Simulation summary

| Crystal | Symmetry | Functional | Remark | net magnetic moment μ [μ_B/atom] |
|---|---|---|---|---|
| K2LiO9Ta3 | #55 | r2SCAN | - | 0.00 |
| Cr3MnAl2 | P4mm | PBEsol | - | 0.00 |
| HgMoSe6Th | #190 | r2SCAN+rVV10 | - | 0.00 |
| AsC4Ta4Ti | #194 | r2SCAN | - | 0.00 |
| Co2Sn3Te3 | #148 | r2SCAN | - | 0.00 |
| Cu3O4Zn | #218 | r2SCAN+rVV10 | - | 0.00 |
| In2MgS4 | #74 | r2SCAN | - | 0.00 |
| Al3IrMo | #189 | r2SCAN | - | 0.00 |
| TiW | Fd-3m | BEEF-vdW | - | 0.00 |
| AgIn2SbTe2 | I-4m2 | r2SCAN+rVV10 | - | 0.00 |
| Fe4MgZr | #216 | r2SCAN | - | 1.32 |
| Cl3OW | #113 | r2SCAN+U+rVV10 | the magnetic order is undecided | 0.00 |
| ZrAsF | C2 | r2SCAN+rVV10 | - | 0.00 |
| PBr5 | F-43m | r2SCAN | - | 0.00 |
| MoPt2-type CrNi2 | - | PBEsol | the magnetic order is undecided | 0.00 |
| CuI5P | #2 | r2SCAN+rVV10 | the magnetic order is undecided | 0.00 |
| Ca2CoFe2N3 | #12 | r2SCAN | - | 0.00 |
| Mo2NiO6 | #60 | HSE06 | - | 0.00 |
| BaCoH6Ru | #9 | r2SCANh | - | 0.00 |
| In2Se5Si | #164 | r2SCAN+rVV10 | - | 0.00 |
| Br2CSc2 | #164 | r2SCAN | - | 0.00 |
| Co8MgRu3 | #164 | r2SCAN | - | 1.38 |
| rhombohedral F3Ga | - | r2SCAN | - | 0.00 |
| Al2BaS5Zn | #33 | r2SCAN | - | 0.00 |
| AgNa7Pd4Te8 | #8 | r2SCAN+rVV10 | - | 0.00 |
| AlFe5Ga2 | #139 | r2SCAN | - | 1.52 |
| Mn3Nb2Zr2 | #191 | r2SCAN | - | 0.36 |
| Rh2S3 | #148 | r2SCAN | - | 0.00 |
| Co15Cr2Sm2 | #166 | r2SCAN | 4f moments left out | 1.21 |
| AsCoCuO5 | #2 | r2SCAN+U+rVV10 | - | 0.00 |
| ZnAl2Si2 | P2/c | r2SCAN | - | 0.00 |
| CaMo3P | #187 | r2SCAN | - | 0.00 |